DFT results

Q: What does PBE give for Ag4AsI in I4/mmm (on the lattice of Na4AsI)?
A: The density of states within about 0.2 eV of the Fermi level is 0.317 states/eV per atom.

Task: estimate the mBJ result for grattarolaite (Fe3PO7) in R3m (remark: not the ground state).
Answer: net moment 1.4 μB/atom

Q: What does PBE give for rock-salt VC in Fm-3m?
A: The density of states within about 0.2 eV of the Fermi level is 0.573 states/eV per atom and the mean Fermi velocity is 4.600 10⁵ m/s.

Task: estimate the HSE06@PBE result for Zn2SiO4-II.
Answer: calculated smallest direct gap 4.746 eV
In experiments on Zn2SiO4 (willemite, R-3), the band gap is 5.4 eV.